Calculated properties

the reaction ScCp2Cl* + Al(N(CH3)2)2* → ScCp2* + Al(N(CH3)2)2Cl* on Al/Sc-terminated Al3Sc(111) was studied in rev-vdW-DF2, where its stretched Sc-Cl bond length in the TS geometry (bond breaking) equals 2.71 angstrom, its Cl–Al distance in the transition state, forming bond equals 3.02 angstrom, its rigid-slab imaginary frequency at the first-order saddle point, given as a positive number equals 72 cm⁻¹ and its ΔZPE‡ (forward) equals -0.03 eV.